Simulation summary

## SiBiSe3 (R-3, rhombohedral)
BEEF-vdW results
remark: without LO-TO splitting
top zone-centre optical mode: 521 1/cm